Simulation summary

At the PBEsol level, VNb2CN2 (C2) shows a formation energy of -0.97 eV/atom.
At the PET-MAD-S 1.6 (machine-learned potential) level, F7 Rb3 Ti1 (No. 127) shows a formation energy of -3.44 eV/atom.
According to PBE+U, Li5Ni2Mn5O12 (C2) has a formation energy of -1.99 eV/atom.
According to PBE+U, Be1 Ni2 O4 (No. 227) has a formation energy of -1.51 eV/atom.
At the vdW-DF-cx level, Cu1 Mg1 S1 Se1 (No. 156) shows a formation energy of -0.69 eV/atom.
According to MS2, Ag1 In1 O1 (No. 67) (remark: doubtful: it includes the strain energy of another functional's geometry) has a formation energy of -0.31 eV/atom.
According to PBE+D3(BJ), NbMo3S4Se4 (Pm) has a formation energy of -0.89 eV/atom.
According to PET-MAD-S 1.6 (machine-learned potential), Cu2GaBS4 (I-4) has a formation energy of -0.60 eV/atom.
At the PET-MAD-S 1.6 (machine-learned potential) level, C2 Ge1 Si3 (No. 8) shows a formation energy of 0.15 eV/atom.
At the r2SCAN+rVV10 level, Al2 C2 Hf3 Ti1 (No. 164) (P-3m1 ordering, 0% unlike pairs) (remark: doubtful: it includes the strain energy of another functional's geometry) shows a formation energy of -0.80 eV/atom.
According to RPBE, Sn3GeSi8 (Cm) (remark: doubtful: it includes the strain energy of another functional's geometry) has a formation energy of 0.16 eV/atom.
According to r2SCAN, Al8 As5 P3 (No. 8) (Cm ordering, 33% unlike pairs) (remark: doubtful: it includes the strain energy of another functional's geometry) has a formation energy of -0.67 eV/atom.